DFT results

| formula | space group | case | functional | remark | result |
|---|---|---|---|---|---|
| Ge5Sb3 | Pm-3m | - | MACE-MPA-0 (machine-learned potential) | - | Voigt–Reuss–Hill shear modulus 29.50 GPa; polycrystalline Young's modulus (Hill) 75.49 GPa; maximum zone-centre vibrational frequency of the computational cell 136.2 1/cm; ν_VRH 0.280; aggregate compressional wave velocity V_P 3.874 km s⁻¹; shear sound speed (polycrystalline) 2.143 km s⁻¹ |
| Cd2Hg3Te5 | R3m | -3% biaxial strain parallel to (0001) | r2SCAN+D3(BJ)-ATM+SOC | - | strain energy E_s 14.95 meV atom⁻¹; average of the two in-plane principal stresses (tension taken as positive) -2.335 GPa |
| RbKAu2SeS | Amm2 | - | GGA-PBEsol | - | atomic volume 29.5 Å3/atom |
| HfNi6Sb | P4/mmm | - | r2SCAN meta-GGA | - | phonon-limited basal-plane resistivity at 300 K 24.90 μΩ-cm; phonon-limited electrical resistivity ρ_c at 300 K 48.26 μΩ-cm; λ_ep 0.179; mean free path l_e of conduction electrons at 300 K 8.822 nm |
| WTi3C4 | Amm2 | - | HSE06 hybrid DFT | - | DOS within ~0.2 eV of E_F 0.308 states/eV per atom |
| LaHg3Al | I4mm | +1% biaxial strain parallel to (001) | WC | - | DOS within ~0.2 eV of E_F 0.436 states/eV per atom |
| MgNb2O6 | P21/c | - | r2SCAN meta-GGA | - | min. optical phonon freq. at Γ (imag. as negative) 76.63 1/cm; average high-frequency dielectric constant 4.698; long-wavelength index of refraction (isotropic average) 2.167 |
| BeGePAs | I212121 | - | GGA-PBEsol | - | shear sound speed (polycrystalline) 3.734 km s⁻¹; θ_D from the mean sound velocity 465.5 K |
| D022 TiAl3 | - | - | r2SCAN-L | - | DOS within ~0.4 eV of E_F 0.454 states/eV per atom |
| NiSiO3 | R-3 | -0.75% uniaxial deformation along [0001] | DD-RSH-CAM | - | maximum atom-resolved spin moment 1.839 μB |
| Ti2Pd2Au2InAl | P-4m2 | - | BEEF-vdW | - | DOS within ~0.2 eV of E_F 0.622 states/eV per atom |
| TiVGe4 | F222 | - | r2SCAN meta-GGA | - | DOS within ~0.2 eV of E_F 0.424 states/eV per atom; polarization-averaged intraband plasma energy 3.792 eV; ρ × λ (directional average) 17.59 10⁻¹⁶ Ω m² |
| Mg4IrCuSn2 | P-6m2 | - | r2SCAN meta-GGA | - | atomic volume 19.3 Å3/atom |
| InGaPAs | R3m | - | CHGNet 0.3.0 (machine-learned potential) | without LO-TO splitting | highest optical phonon frequency at Γ 212 1/cm |
| PbSnSeTe | P2/m | - | r2SCAN meta-GGA | - | a-axis lattice constant 7.684 Å; b 4.435 Å; c lattice constant 7.694 Å; density 7.150 g cm⁻³; ⟨d_NN⟩ 3.101 Å; interaxial angle β in the conventional cell 109.4 deg |
| CaSb2S4 | R-3m | - | r2SCAN+D3(BJ) | - | CBM effective mass 0.31 m_0 |
| Li2MgHgF6 | R3 | +2% uniaxial deformation along [0001] | GGA-PBEsol | - | atomic volume 11.3 Å3/atom |
| Ca2Ta2O7 | C2/m | - | HSE06 hybrid DFT | - | computed energy band gap 6.23 eV |
| Mg6Zn2N | Fm-3m | - | r2SCAN meta-GGA | - | heat of formation -0.25 eV/atom |
| Cs2KMoBr4F2 | I4/mmm | - | HSE06 hybrid DFT | - | heat of formation -1.96 eV/atom |
| MoCu6Zn | P4/mmm | - | r2SCAN+rVV10 | - | DOS within ~0.2 eV of E_F 0.662 states/eV per atom |
| Au2PdIn | I-4m2 | - | r2SCAN meta-GGA | - | intrinsic resistivity at 300 K 10.0 μΩ-cm |
| MgHgSn2P4 | I-4 | -1.6% uniaxial deformation along [001] | r2SCAN meta-GGA | - | min. optical phonon freq. at Γ (imag. as negative) 52.48 1/cm |
| Nb3Ta2Mo2 | R-3m | - | GGA-PBEsol | - | min. optical phonon freq. at Γ (imag. as negative) 116.1 1/cm; phonon-limited basal-plane resistivity at 300 K 12.55 μΩ-cm; phonon-limited electrical resistivity ρ_c at 300 K 13.76 μΩ-cm; λ_ep 0.587; mean free path l_e of conduction electrons at 300 K 5.872 nm |